BaSn2 (space group P6/mmm) by rev-vdW-DF2 → formation energy per atom -0.55 eV atom⁻¹
tetragonal BaLaS$_5$Ti$_2$ (space group P4/mmm) by DFT-LDA (remark: doubtful: it includes the strain energy of another functional's geometry) → formation energy per atom -1.91 eV atom⁻¹